Computed values

With LDA (VWN), we obtain for HfS<sub>4</sub>Se<sub>2</sub>V<sub>2</sub> (space group P-3m1) a magnetization M of 0.22 μB per atom. With PET-OMat-S (machine-learned potential), we obtain for Mo<sub>3</sub>Sb<sub>2</sub>Ti<sub>3</sub> (space group R32) a lowest optical-branch frequency at the BZ center (negative for an imaginary mode) of 110.1 cm-1. Calculations on AlAs<sub>4</sub>B<sub>3</sub> (space group R3m) (at 5 GPa) with PBEsol yield an electronic density of states near the Fermi level (within about 0.2 eV) of 0.119 states/eV per atom. Calculations on Al<sub>2</sub>As<sub>3</sub>Ga<sub>2</sub>Sb (space group Amm2) with WC yield a computed VBM–CBM gap of 0.31 eV. Calculations on Al<sub>2</sub>CuNiTi<sub>2</sub>Zn<sub>2</sub> (space group P-4m2) with MS-PBEl yield an electronic density of states near the Fermi level (within about 0.2 eV) of 0.466 states/eV per atom. With r2SCAN-L, we obtain for Sc2RhPd (space group P4/mmm) an atomic volume of 17.4 A^3/atom. With HSE06, we obtain for C<sub>3</sub>Ta<sub>2</sub>TiV (space group R3m) an atomic volume of 11.4 A^3/atom. With HSE06, we obtain for Mg<sub>2</sub>O<sub>3</sub>Zn (space group C2/m) a computed direct band gap of 5.327 eV. Calculations on Ga<sub>2</sub>Mg (space group Fd-3m) with r2SCAN yield an electronic density of states near the Fermi level (within about 0.2 eV) of 0.334 states/eV per atom. With MN12-SX, we obtain for Br<sub>5</sub>GaK<sub>4</sub> (space group I4) (+3% biaxial strain in the (001) plane) a computed VBM–CBM gap of 4.21 eV. With rev-vdW-DF2, we obtain for RuTa<sub>3</sub> (space group Pm-3n) an atomic volume of 17.0 A^3/atom. Calculations on Al<sub>2</sub>LaPt<sub>2</sub> (space group P4/mmm) with PBEsol+SOC (remark: doubtful: it includes the strain energy of another functional's geometry) yield a formation energy of -0.99 eV per atom. With r2SCAN, we obtain for Ni<sub>4</sub>ZnZr (space group F-43m) a formation energy of -0.40 eV per atom. Calculations on C<sub>3</sub>Si<sub>2</sub>Zr (space group Pmm2) with HLE17 yield an orientationally averaged effective hole mass (harmonic average) of 0.918 m0. Calculations on ordered InSe<sub>0.75</sub>S<sub>0.25</sub> (space group R3m) (+1% biaxial strain in the (0001) plane) with r2SCAN+D3(BJ) yield an atomic volume of 29.1 A^3/atom. With LDA, we obtain for BaPtWO6 (space group P312) a θ<sub>D</sub> from elastic constants of 288.9 K.